Computed values

When orthorhombic TaIr (Pmma, no. 51) is calculated with r2SCAN, the total DOS at the Fermi energy calculated with SOC is 0.74 per eV per atom and the E_coh (SOC) is 7.60 eV per atom. We ran r2SCAN on monoclinic LaCuZn11 (C2/m, no. 12) and found that its formation energy per atom is -0.2 eV per atom.